First-principles data

Formula & Method & Remark & Result \\
\hline
cyclo[C(C(CH)(CH$_2$))CH(O)CHC(C)CHCH]_ad + O_ad → cyclo[C(C(C)(CH$_2$))CH(O)CHC(C)CHCH]_ad + OH_ad on the (0001) surface of Ru & harmonic transition-state theory on RPBE//rev-vdW-DF2 & - & log10 of the forward rate constant in site⁻¹ s⁻¹ at 200 °C and unit coverages -2.9; log10 of the forward rate constant in site⁻¹ s⁻¹ at 300 °C and unit coverages -0.1; log10 of the forward rate constant in site⁻¹ s⁻¹ at 400 °C and unit coverages 1.9; log10 of the reverse rate coefficient in s⁻¹ per surface site at 300 °C, for unit coverages of the reacting species 4.1 \\
reaction SiI* + H* → HI* + Si* on Si-terminated TiSi(210) (axes b < c < a) & harmonic transition-state theory on r2SCAN+rVV10//rev-vdW-DF2 & the same calculation in rev-vdW-DF2 missed its lab check on barriers; the saddle is only one stage's, and another may be higher; DFT didn't follow the whole path & log10 of the forward rate constant in site⁻¹ s⁻¹ at 200 °C and unit coverages -6.1; log10 of the forward rate constant in site⁻¹ s⁻¹ at 300 °C and unit coverages -2.7; log10 of the forward rate constant in site⁻¹ s⁻¹ at 400 °C and unit coverages -0.3; log10 of the reverse rate coefficient in s⁻¹ per surface site at 300 °C, for unit coverages of the reacting species 4.8 \\
the reaction C2* → 2 C* on Si-terminated PtSi(011) (axes b < a < c) & harmonic transition-state theory on RPBE//rev-vdW-DF2 & the surface itself rearranges & log10(k$_f$/s⁻¹) at 200 °C -17.0; log10(k$_f$/s⁻¹) at 300 °C -11.8; log10(k$_f$/s⁻¹) at 400 °C -8.2; log10 of the reverse rate coefficient in s⁻¹ per surface site at 300 °C, for unit coverages of the reacting species 3.9 \\
reaction Ta((CH3)3CN)(N(CH3)2)(NH3)* → Ta((CH3)3CN)(NH3)* + N(CH3)2* on N-terminated ε-TaN(10-11) & harmonic transition-state theory on RPBE//rev-vdW-DF2 & - & log10(k$_f$/s⁻¹) at 200 °C 6.5; log10(k$_f$/s⁻¹) at 300 °C 7.8; log10(k$_f$/s⁻¹) at 400 °C 8.7; log10 of the reverse rate coefficient in s⁻¹ per surface site at 300 °C, for unit coverages of the reacting species 6.8 \\
the reaction SiClN(CH3)2* → SiN(CH3)2* + Cl* on Si-terminated C49-TiSi2(021) (axes a < c < b) & harmonic transition-state theory on r2SCAN+rVV10//rev-vdW-DF2 & the same calculation in rev-vdW-DF2 missed its lab check on barriers & log10(k$_f$/s⁻¹) at 200 °C 6.9; log10(k$_f$/s⁻¹) at 300 °C 8.2; log10(k$_f$/s⁻¹) at 400 °C 9.0; log10 of the reverse rate coefficient in s⁻¹ per surface site at 300 °C, for unit coverages of the reacting species 2.0 \\
RhSi(011) surface process Si$_2$H$_6$* + F* → SiH$_3$SiH$_2$* + HF* (terminating layer Si, MnP-type crystal, axis order b < a < c) & harmonic transition-state theory on RPBE//rev-vdW-DF2 & the barrier may be far too high, as the path may not begin at the reactant's lowest pose; probably too high; only an estimate, as no saddle converged & log10 of the forward rate constant in site⁻¹ s⁻¹ at 200 °C and unit coverages 5.1; log10 of the forward rate constant in site⁻¹ s⁻¹ at 300 °C and unit coverages 7.0; log10 of the forward rate constant in site⁻¹ s⁻¹ at 400 °C and unit coverages 8.3 \\
surface dissociation step CHNH* + * → CNH* + H* on Co/Si-terminated CoSi$_2$(110) & harmonic transition-state theory on RPBE//rev-vdW-DF2 & - & log10(k$_f$/s⁻¹) at 200 °C -2.1; log10(k$_f$/s⁻¹) at 300 °C 0.6; log10(k$_f$/s⁻¹) at 400 °C 2.4; log10 of the reverse rate coefficient in s⁻¹ per surface site at 300 °C, for unit coverages of the reacting species 3.6 \\
the reaction MoH2(cyclo[CCHCHCHCH])(Cp)* → MoH2(Cp)* + cyclo[CCHCHCHCH]* on Mo(321) & harmonic transition-state theory on r2SCAN+rVV10//rev-vdW-DF2 & the same calculation in rev-vdW-DF2 missed its lab check on barriers & log10(k$_f$/s⁻¹) at 200 °C 8.3; log10(k$_f$/s⁻¹) at 300 °C 9.1; log10(k$_f$/s⁻¹) at 400 °C 9.7; log10 of the reverse rate coefficient in s⁻¹ per surface site at 300 °C, for unit coverages of the reacting species 4.6 \\
the reaction CH2NC(CH3)NC* → CH3CNCH2* + CN* on Ni-terminated δ-Ni2Si(100) (axes b < a < c) & harmonic transition-state theory on RPBE//rev-vdW-DF2 & - & log10(k$_f$/s⁻¹) at 200 °C 5.9; log10(k$_f$/s⁻¹) at 300 °C 7.2; log10(k$_f$/s⁻¹) at 400 °C 8.1; log10 of the reverse rate coefficient in s⁻¹ per surface site at 300 °C, for unit coverages of the reacting species 1.9 \\
the reaction CHCHCCHCHC* → CCHCHCCHC* + H* on Ni(111) & harmonic transition-state theory on rev-vdW-DF2 & this method missed its lab check on barriers & log10(k$_f$/s⁻¹) at 200 °C 7.8; log10(k$_f$/s⁻¹) at 300 °C 8.9; log10(k$_f$/s⁻¹) at 400 °C 9.6; log10 of the reverse rate coefficient in s⁻¹ per surface site at 300 °C, for unit coverages of the reacting species 8.0 \\
surface reaction CH$_2$CN_ads → CHCN_ads + H_ads on single-crystal W(110) & harmonic transition-state theory on r2SCAN+rVV10//rev-vdW-DF2 & the same calculation in rev-vdW-DF2 missed its lab check on barriers & log10(k$_f$/s⁻¹) at 200 °C 6.8; log10(k$_f$/s⁻¹) at 300 °C 7.9; log10(k$_f$/s⁻¹) at 400 °C 8.6; log10 of the reverse rate coefficient in s⁻¹ per surface site at 300 °C, for unit coverages of the reacting species 3.2 \\
COOH* → CO* + OH* on the Si-terminated (10$\bar{1}$1) surface of hexagonal MoSi$_2$ & harmonic transition-state theory on r2SCAN+rVV10//rev-vdW-DF2 & the same calculation in rev-vdW-DF2 missed its lab check on barriers; the surface itself rearranges & log10(k$_f$/s⁻¹) at 200 °C 2.8; log10(k$_f$/s⁻¹) at 300 °C 4.7; log10(k$_f$/s⁻¹) at 400 °C 5.9 \\